Within r2SCAN+rVV10, CsGdTe2 [P63/mmc] is found to have an average volume per atom of 39 A^3/atom. Within DFT (r2SCAN), Mg₄NiAu₂ [R-3m, No. 166] is found to have a spectral position of the reflectivity minimum of 550 nm and a minimum reflectance of the dip of 59 %. Within r2SCAN+U, RbNa2CeBr6 [R3] is found to have an energy above the hull (EAH) of 33 meV atom⁻¹ and a ρ of 3.54 g cm⁻³. Within r2SCAN+rVV10, PbY2I2 [R-3m] is found to have a mean atoms-in-molecules (AIM) charge on Pb of -2.03 e, a mean atoms-in-molecules (AIM) charge on Y of 1.75 e and a mean atoms-in-molecules (AIM) charge on I of -0.74 e. Sr₆Cu₂Sn₇ [C2/m, No. 12] was studied in DFT (r2SCAN), where its average volume per atom equals 30 A^3/atom. Within r2SCAN+U shifted to the HSE06 gap, Ca₃CuNi₂(PO₄)₄ [C2/c, No. 15] is found to have a photon energy hν at the 1 per micron onset of direct absorption of 4.14 eV, a calculated absorption onset energy minus bandgap of 0.12 eV, a photon energy hν at the 10 per micron onset of direct absorption of 5.07 eV, a direct optical absorption coefficient α at λ = 589 nm of 0.00 per μm and an ideal solar cell efficiency for a 0.5 μm thick absorber with direct absorption only of 0.0 %. Within DFT (r2SCAN), ScMgPdPt [F-43m, No. 216] is found to have a perceptual lightness L* of 80, a CIELAB a* of 3, a b* value of 21 and a chroma (C*ab) of 21. Within DFT (r2SCAN), Cu₆GeMoS₈ [P6₃mc, No. 186] is found to have an electron DOS effective mass of 12 m_0, a conduction-band effective DOS at room temperature of 1.1e+21 per cm³, an energy offset of the second conduction band from the first of 0.00 eV, an effective mass of a hole (m*h) of 1.5 m_0, a m*_DOS,h of 2.9 m_0 and a valence-band effective DOS at room temperature of 1.3e+20 per cm³. LiTlBaBr₄ [P2₁/m, No. 11] was studied in r2SCAN+rVV10, where its ΔHf equals -1.8 eV/atom. Ag₃Sc₂SnSe₆ [C2/m, No. 12] was studied in DFT (r2SCAN), where its density of states at the Fermi energy including spin-orbit interaction equals 0.18 per eV per atom. Within DFT (r2SCAN), V4WFe [P4/mmm] is found to have a hyperbolic spectral bandwidth Δ(ħω) of 0.00 eV and a mean imaginary part of the interband dielectric function from 800 to 2500 nm of 53. K₂Np₂PuSe₆ [C2/m, No. 12] was studied in r2SCAN+rVV10, where its unsigned on-site spin magnetic moment (Np, w/ SOC) equals 3.36 Bohr magnetons, its unsigned on-site spin magnetic moment (Pu, w/ SOC) equals 4.46 Bohr magnetons and its total spin moment M_spin with spin–orbit coupling (SOC) equals 11.60 μB per formula unit.